| Compound | Symmetry | System | Functional | Remark | Result |
|---|---|---|---|---|---|
| HRhS2 | Pmn2_1, No. 31 | -1.6% (010) biaxial strain | LDA | - | energy relative to the unstrained cell 5.071 meV/atom; mean in-plane stress, positive in tension -3.296 GPa |
| Y4SiPTeSe | Imma, No. 74 | C2/m configuration, 100% heteroatomic pairs | SevenNet-0 (machine-learned potential) | - | volume 25.7 Å³ per atom |
| Sc2Ti2Ir3 | R-3m | +3% uniaxial strain along [1-100], other dimensions held | PET-MAD-S 1.6 (machine-learned potential) | - | energy relative to the unstrained cell 11.54 meV/atom; uniaxial stress, positive in tension 6.710 GPa |
| Co5PtCu | I4mm, No. 107 | strained +1.5% in shear between [110] and [001] | PBEsol | - | density of states within about 0.2 eV of the Fermi level 1.023 states/eV per atom; spin polarisation near the Fermi level -65.73 %; largest spin moment on one atom 1.723 μB; energy relative to the unstrained cell 1.233 meV/atom; shear stress 2.327 GPa |
| Gd3Pt2AuIn3 | P-62m | - | HSE06 | - | magnetic moment 2.40 μB per atom |
| ScAu2O4 | I4_1/a, No. 88 | - | r2SCAN-L | doubtful: it includes the strain energy of another functional's geometry | formation energy -1.34 eV per atom |
| Pb3MgSe4 | I4/mmm, No. 139 | - | r²SCAN | - | hole mass (harmonic mean over directions) 0.129 m_e; median energy of the optical transitions 3.138 eV |
| U2RuGa8 | P4/mmm | +2.4% uniaxial strain along [001], other dimensions held | PBEsol | not the ground state | mean distance to the nearest neighbour 2.770 Å; shortest distance from U to its first shell of neighbours 2.960 Å; longest distance from U to its first shell of neighbours 3.433 Å |
| Cs3Rb2CuBiSb | R3m | at 4 GPa | GLLB-SC | - | electron effective mass 0.52 electron masses |
| Co2PtNi | Pmmm, No. 47 | - | r²SCAN | - | magnetic moment 1.27 μB per atom |
| CeBiTe | P4/nmm, No. 129 | -4.5% biaxial strain parallel to (100), zero out-of-plane strain | PBEsol | - | spin polarisation near the Fermi level 83.09 %; largest spin moment on one atom 0.607 μB; energy relative to the unstrained cell 54.01 meV/atom; mean in-plane stress, positive in tension -7.093 GPa |
| orthorhombic CrI2 | - | - | HSE06+D3 | - | magnetic moment 1.33 μB per atom |
| B2O3-I | - | - | r²SCAN | - | electron effective mass 1.60 electron masses |
| Ba2ZrTiO6 | P4/mmm, No. 123 | - | LDA | - | formation energy -3.57 eV per atom |
| Ni3CdAl2 | P4/mmm | - | PBEsol | - | formation energy -0.46 eV per atom |
| ZrSi3C4 | Amm2, No. 38 | - | GFN1-xTB (tight binding) | - | bulk modulus 173 GPa |
| MgScIr4 | F-43m | - | MACE-MPA-0 (machine-learned potential) | without LO-TO splitting | highest zone-center phonon 239 cm⁻¹ |
| UCu2Si2 | I4/mmm, No. 139 | - | PBEsol | - | bulk modulus 145 GPa |
| Pt3TeS3Se2 | P3m1 | -2% biaxial strain in the (0001) plane | rev-vdW-DF2 | - | density of states within about 0.2 eV of the Fermi level 0.217 states/eV per atom; energy relative to the unstrained cell 8.233 meV/atom; mean in-plane stress, positive in tension -3.304 GPa |
| SnCl2F | I4/mmm, No. 139 | P = 6 GPa | HSE06 | doubtful | hole mass (harmonic mean over directions) 0.399 m_e |
| CuAlTe2 | Pmn2_1, No. 31 | - | SevenNet-0 (machine-learned potential) | - | bulk modulus 48 GPa |
| MnRh2Ga | I4/mmm | - | TASK | - | magnetic moment 1.14 μB per atom |
| Hf2FeIr2CoGa2 | P-4m2, No. 115 | - | PBEsol | without LO-TO splitting | highest zone-center phonon 221 cm⁻¹ |
| ScPdGa | Pnma, No. 62 | - | SevenNet-l3i5 (machine-learned potential) | - | bulk modulus 103 GPa |